Crystal, Space group, Case, Theory, Remark, Result
Sr₃RhBi₃, C2/m, -, r²SCAN+rVV10, -, states at Fermi level with spin-orbit coupling 0.54 per eV per atom
MoRh₆Pt, P4/mmm, -, DFT (r2SCAN), -, plasma frequency 6.04 eV; rms Fermi velocity 4.39 ×10⁵ m/s; resistivity times mean free path 6.46 ×10⁻¹⁶ Ω m²; lowest plasma frequency 5.46 eV; highest plasma frequency 6.31 eV; resistivity times mean free path along best axis 5.96 ×10⁻¹⁶ Ω m²
gadolinium pyrogermanate, P-1, 155Gd nuclear gamma resonance (NGR) spectrum, DFT (r2SCAN), -, mean isomer shift against a source in SmPd3 0.56 mm/s
Cs₈Au₃HBr₄, R-3m, -, r²SCAN+rVV10, -, energy of formation -1.1 eV per atom
KNp₂Cl₈, P-1, -, r²SCAN+U, -, energy of formation -2.2 eV per atom
La₂IrGa₂, C2/m, -, DFT (r2SCAN), "metallic, and in good metals electrons carry most of the heat", bulk over shear modulus 3.27; longitudinal sound speed 3.45 km/s; transverse sound speed 1.61 km/s; mean sound speed 1.81 km/s; Debye temperature 184 K; minimum lattice thermal conductivity 0.43 W/(m K)
Ta2Cr3Al, R-3m, -, DFT (r2SCAN), -, states at the Fermi level per eV per atom of its element (Ta 5d) 0.47; states at the Fermi level per eV per atom of its element (Cr 3d) 0.57; states at the Fermi level per eV per atom of its element (Al 3p) 0.15
PbPa₂NpO₈, I-4m2, -, DFT (r2SCAN), -, electron mass (in the ab plane) 6.3 m_e; electron mass (along c) 3.0 m_e
Ba3Lu2MoO9, P-3m1, -, DFT (r2SCAN), -, hole mass (in the ab plane) 1.3 m_e; hole mass (along c) 2.1 m_e
BaCo₆Ga₁₂, R-3m, -, DFT (r2SCAN), -, quadrupole coupling size (Co) 6.59 MHz; highest NQR line (Co) 1.35 MHz
V₅Co, Cmmm, -, DFT (r2SCAN), -, width of hyperbolic range 0.00 eV; mean interband ε2 from 800 to 2500 nm 51
BaMgGeSe₄, P2₁/m, -, r²SCAN+rVV10 shifted to the HSE06 gap, -, refractive index at 589 nm (at 25° from c) 2.57; refractive index at 589 nm (along b) 2.59; refractive index at 589 nm (at 40° from a) 2.63
Sc8C3Se2, C2/m, -, DFT (r2SCAN), -, plasma frequency 2.14 eV; rms Fermi velocity 2.28 ×10⁵ m/s; resistivity times mean free path 26.0 ×10⁻¹⁶ Ω m²; lowest plasma frequency 2.00 eV; highest plasma frequency 2.26 eV; resistivity times mean free path along best axis 24.3 ×10⁻¹⁶ Ω m²
KHg₂Np₃Cl₁₂, C2/m, -, r²SCAN+U, -, energy of formation -1.9 eV per atom
K₂Au(HF₂)F₄, P-1, -, hybrid DFT (HSE06), -, calculated band gap 4.7 eV
V₅CrFe₄, P4/mmm, -, DFT (r2SCAN), -, elastic constant (C11) 247 GPa; elastic constant (C12) 41.0 GPa; elastic constant (C13) 36.8 GPa; elastic constant (C33) 257 GPa; elastic constant (C44) 94.8 GPa; elastic constant (C66) 92.4 GPa
EuGa₂Se₂S₂, Cccm, -, r²SCAN+rVV10, -, nearest neighbours (Ga–S) 2.27 Å; nearest neighbours (Ga–Se) 2.42 Å; nearest neighbours (Eu–S) 3.12 Å
Rh₂PdSb, I4/mmm, -, DFT (r2SCAN), -, states at the Fermi level per eV per atom of its element (Rh 4d) 1.17; states at the Fermi level per eV per atom of its element (Pd 4d) 0.85; states at the Fermi level per eV per atom of its element (Sb 5s) 0.026; states at the Fermi level per eV per atom of its element (Sb 5p) 0.18
AlCr₃VTe₈, R3m, -, r²SCAN+rVV10, -, "band centre from the Fermi level (filled shells, Te 5s) -11.35 eV; electrons per atom (filled shells, Te 5p) 4.4; band centre from the Fermi level (filled shells, Te 5p) -2.93 eV"
La₆Pt₁₃In₄, Im-3m, -, DFT (r2SCAN), -, interband ε2 (3 eV) 14; interband ε2 (5 eV) 8.9
Au4ZnIn, Imma, -, DFT (r2SCAN), -, "electrons per atom (filled shells, In 5p) 2.3; band centre from the Fermi level (filled shells, In 5p) -4.18 eV"
Rb₂Ga₂P₂S₉, Pmn2₁, -, r²SCAN+rVV10, -, energy of formation -0.8 eV per atom
V₂RuN, R3m, -, DFT (r2SCAN), -, quadrupole coupling size (N) 0.228 MHz; highest NQR line (N) 0.171 MHz
Nb₃Ru₂Ir, Cmmm, -, DFT (r2SCAN), -, unscreened plasma energy of free electrons 6.18 eV; least unscreened plasma energy over polarisations 5.90 eV; lowest plasmon 12.29 eV; sunlight absorbed by an opaque piece 36 %; daylight through a 10 nm film 11 %; width of hyperbolic range 0.00 eV